Tl3Ca2PaS6 [C2/m] by r²SCAN+rVV10 → mean Bader charge on thallium atoms 0.61 e, mean Bader charge on calcium atoms 1.52 e, mean Bader charge on protactinium atoms 2.33 e, mean Bader charge on sulfur atoms -1.20 e
AgGeNbO5 [C2/c] by r2SCAN → mean Bader charge on silver atoms 0.74 e, mean Bader charge on germanium atoms 2.50 e, mean Bader charge on niobium atoms 2.96 e, mean Bader charge on oxygen atoms -1.24 e